Simulation summary

LAK run on TaMoN2 in Pmm2, orthorhombic (remark: doubtful: it includes the strain energy of another functional's geometry) finished: energy of formation = -0.79 eV/atom